Computed values

Na2Sr2CS (space group P-6, hexagonal), -1.5% uniaxial strain along [0001] by DFT-PBEsol => lattice parameter a 7.247 Å, lattice parameter c 8.464 Å, crystallographic density Dx 3.433 g/cm3, mean NN distance 2.781 Å, smallest first-neighbour distance of sulfur 2.817 Å, maximum first-shell bond length around sulfur 3.092 Å